monoclinic ZrO₂, defect pair of a F-on-O substitution and a Ca-on-Zr substitution, charge 0, spin 1/2, on the O site with 3 Zr at a mean 2.09 Å, about C1 symmetry, nucleus: Ca with 1 F at 2.23 Å and 6 O at 2.26 to 2.40 Å, part of the defect, 2.36 Å from the atom with the most spin by hybrid DFT (HSE06) (remark: this charge is never the stable one; the isotropic part lacks core polarization) → A_iso(⁴³Ca) -10.6 MHz, anisotropic ⁴³Ca hyperfine constant b (A∥ = a + 2b) -2.46 MHz